Calculated properties

Crystal, Symmetry, Case, Functional, Remark, Maximum zone-center phonon frequency (no LO-TO splitting) [cm⁻¹]
WCo3Al2, P4/mmm, "biaxially strained by +1.5% in the (001) plane, cell otherwise fixed", r²SCAN, without LO-TO splitting, 389